{"formula": "surface obtained by adding 1.2 Cl atoms per nm² to bare Mo(110)", "case": "recoil ejection of MoCl from the surface, MoCl incl. shared ligands, outward surface-normal recoil of 9.083 eV (one trajectory), 10 Mo-Mo and 2 Cl-Mo surface bonds, Mo 1.92 Å below the top atom, 0.84 nm² cell, 0 K", "xc": "r2SCAN molecular dynamics", "greatest force pulling the MoCl back [eV/Å]": 3.17, "rise of the MoCl at the greatest force [Å]": 0.90, "angle of its flight from the normal (as the MoCl comes clear) [degrees]": 14, "kinetic energy of its lateral motion (as the MoCl comes clear) [eV]": 0.01, "kinetic energy of its rotation and vibration (as the MoCl comes clear) [eV]": 0.47, "kinetic energy of the slab (as the MoCl comes clear) [eV]": 0.27}